Q: What does RPBE//rev-vdW-DF2 give for the surface reaction CHCHCHCHCHO_ads → CHCHCHCHCO_ads + H_ads on single-crystal Co(0001) (remark: not checked against measurements)?
A: The reaction energy (each species adsorbed separately) is -0.15 eV.

Task: estimate the optB88-vdW//rev-vdW-DF2 result for the reaction Ru(C6H6)(chd)* → Ru(cyclo[CCHCHCHCHCH])(chd)* + H* on Ru(0001) precovered with 1.3 C6H6 per nm² (1.59 nm² cell, chd: 1,3-cyclohexadiene) (remark: this method puts whole depositions too far uphill).
Answer: reaction energy (each species adsorbed separately) -2.27 eV

Task: estimate the r2SCAN+rVV10//rev-vdW-DF2 result for *CHCHCHCHCCH + *O → *CHCCHCHCCH + *OH on Mo(111) (remark: not checked against measurements).
Answer: reaction energy (each species adsorbed separately) -0.49 eV

Task: estimate the ωB97M-V//r2SCAN+rVV10 result for the reaction AlMe3 → AlMe2* + Me* (AlMe3 = trimethylaluminium) on a-Al₂O₃ (7.2 OH/nm²) (slab cell with a surface area of 1.11 nm²) (remark: not checked against measurements; one patch of a glass that a learned potential made; other bonds change too; the slab has a lower form).
Answer: reaction energy (from the separated reactants to the adsorbed products, with the surface annealed) -2.06 eV

Task: estimate the rev-vdW-DF2 result for the reaction SiH3I* → SiH3* + I* on Cu(111) (remark: not checked against measurements).
Answer: reaction energy (each species adsorbed separately) -0.96 eV

Task: estimate the RPBE//r2SCAN+rVV10 result for the reaction O-H* + O-Hf(NEtMe)3* → (O)2Hf(NEtMe)2* + HNEtMe (later ligand exchange; following O-H* + Hf(NEtMe)4 → O-Hf(NEtMe)3* + HNEtMe; the grafted Hf is bonded to two O of the surface) on hydroxylated m-ZrO₂(1̄11) (4.5 bridging OH nm⁻²) (lateral cell area of 1.33 nm²) (remark: not checked against measurements; other bonds change too).
Answer: reaction energy (to the separated products) -0.12 eV and desorption energy of the gaseous product -0.34 eV

Task: estimate the r2SCAN+rVV10//rev-vdW-DF2 result for SiCl₂N(CH₃)₂* → N(CH₃)₂* + SiCl₂* on Si-terminated NiSi₂(111) (remark: not checked against measurements).
Answer: reaction energy (each species adsorbed separately) 0.23 eV

Q: What does rev-vdW-DF2 give for the dissociation of adsorbed H₂O into adsorbed OH and H on the Ni/Si-terminated NiSi(111) surface (remark: not checked against measurements)?
A: The reaction energy (each species adsorbed separately) is -1.40 eV.

Q: What does r2SCAN+rVV10 give for the reaction Si-H + H2S → Si-SH + H2 of one molecule with one Si-H bond in amorphous silicon nitride with 20 at.% incorporated H (SiN:H, simulated as Si₄₄N₆₂H₂₆) (one 1.47 Å bond chosen for a low-energy saddle point, first coordination shell 1 H + 3 N around the attacked Si and 1 Si around the leaving H) (remark: this method missed its lab check on reaction energies; the glass is a bond-switching model)?
A: The reaction energy (from the free gas and the empty glass, with the by-product removed to the gas, negative if favourable) is 0.09 eV.

Task: estimate the RPBE//r2SCAN+rVV10 result for the reaction P (second layer) + Si (top layer) → P (top layer) + Si (second layer) (direct exchange between the top two layers; the two bonded atoms swap places directly, with no adatom or vacancy to help) on clean Si(001)-2×1 with −1.5% in-plane biaxial strain (lateral cell area of 2.29 nm²) (remark: not checked against measurements).
Answer: reaction energy -0.62 eV and reaction energy (to the product, at the best site found) -0.67 eV

Task: estimate the rev-vdW-DF2 result for breakdown of Ti(NH₃)Cl₃ already adsorbed on N/Ti-terminated TiN(100) into TiCl₃* and NH₃* (remark: this method puts whole depositions too far uphill).
Answer: reaction energy (each species adsorbed separately) 0.31 eV

Q: What does RPBE//rev-vdW-DF2 give for the dissociation of adsorbed CH₂CHCHC into adsorbed CHCHCHC and H on the Co/Si-terminated CoSi(100) surface (remark: not checked against measurements)?
A: The reaction energy (each species adsorbed separately) is 0.06 eV.

Task: estimate the r2SCAN+rVV10//rev-vdW-DF2 result for the dissociation of adsorbed AlF₂ into adsorbed AlF and F on the Al/Ni-terminated NiAl(110) surface (remark: this method puts whole depositions too far uphill).
Answer: reaction energy (each species adsorbed separately) 0.92 eV

Q: What does RPBE//rev-vdW-DF2 give for CH₃NH* dissociation to CH₂NH* + H* on Si-terminated PtSi(011) (cell axes ordered b < a < c) (remark: not checked against measurements)?
A: The reaction energy (each species adsorbed separately) is 0.10 eV.

Task: estimate the rev-vdW-DF2 result for loss of one I atom from adsorbed SiClI to the surface, forming SiCl* and I*, on Si-terminated TaSi₂(101̄2) (remark: not checked against measurements; the surface itself rearranges).
Answer: reaction energy (each species adsorbed separately) -0.96 eV

Q: What does ωB97M-V//r2SCAN+rVV10 with a CCSD(T) cluster correction give for the reaction H* + H* → H2(g) (recombinative desorption; both atoms leave one Ge atom) with both atoms from the first of two neighbouring top atoms that aren't dimerised (GeH-H and GeH-H) on hydrogen-terminated Ge(001)-2×1 surface, in-plane strain +1.5% (positive = tensile) (lateral cell area of 2.64 nm²) (remark: not checked against measurements)?
A: The reaction energy (to the separated products) is 1.16 eV and the reaction energy (to the adsorbed products, before desorption) is 1.19 eV.

Q: What does RPBE//rev-vdW-DF2 give for the reaction Rh(Cp)* + H* → Rh* + CpH* on Rh(111) (remark: this method puts whole depositions too far uphill)?
A: The reaction energy (each species adsorbed separately) is 1.22 eV.

Task: estimate the HSE06-D3(BJ)//r2SCAN+rVV10 result for the reaction O-H* + Hf(OiPr)4 → O-Hf(OiPr)3* + iPrOH (Hf(OiPr)4 = tetraisopropoxohafnium) at a full inhibitor layer of bis(dimethylamino)dimethylsilane (bound by SiMe2(NMe2)2 + H* → SiC4H12N* + C2H7N; 2.1 per nm²), less one molecule per cell, on a-SiO₂ (4.1 OH/nm²) (slab cell with a surface area of 1.45 nm²) (remark: not checked against measurements; one patch of a glass that a learned potential made; the reference layer relaxed to a lower form; the separated products may be too high; the slab has a lower form).
Answer: reaction energy (from the separated reactants to the separated products) -0.98 eV

Task: estimate the optB88-vdW//rev-vdW-DF2 result for SiCl₃ transfer from adsorbed cyclo[CH(SiCl₃)CHCHCHCH] to the Si-terminated (011) surface of MnP-type RhSi (indexed with b < a < c) to leave adsorbed Cp (remark: not checked against measurements).
Answer: reaction energy (each species adsorbed separately) -0.31 eV

Q: What does optB88-vdW//rev-vdW-DF2 give for the reaction Mo(NH2)(CO)3* → Mo(NH)(CO)3* + H* on Mo/N-terminated β-Mo2N(001) (remark: this method puts whole depositions too far uphill)?
A: The reaction energy (each species adsorbed separately) is -0.08 eV.

Q: What does optB88-vdW//rev-vdW-DF2 give for the reaction I2* → 2 I* on Si-terminated tetragonal MoSi2(112) (remark: not checked against measurements)?
A: The reaction energy (each species adsorbed separately) is -1.96 eV.

Q: What does rev-vdW-DF2 give for the surface reaction CH₃C(CH₃)O_ads → CH₃CCH₃_ads + O_ads on single-crystal W(110) (remark: not checked against measurements)?
A: The reaction energy (each species adsorbed separately) is -1.27 eV.

Q: What does PBE0-D3(BJ) on r2SCAN+rVV10 geometries give for the reaction Si-N + NH3 → Si-NH2 + H-N of one molecule with one Si-N bond in glassy Si₄O₅N₂ (single site selected for low ETS, d(Si–N) = 1.81 Å, attacked Si bonded to 2 O + 2 N, leaving N to 3 Si, ∠Si–N–Si = 86° and 150° from this bond) (remark: the same calculation in r2SCAN+rVV10 missed its lab check on reaction energies; a learned potential made the glass)?
A: The reaction energy (from the free gas and the empty glass, negative if favourable) is -0.45 eV.

Task: estimate the RPBE//rev-vdW-DF2 result for the reaction Ir(cod)(Cp)* + O* → Ir(cyclo[CCHCHCHCH])(cod)* + OH* on Ir(211) (cod: 1,5-cyclooctadiene) (remark: this method puts whole depositions too far uphill).
Answer: reaction energy (each species adsorbed separately) -2.34 eV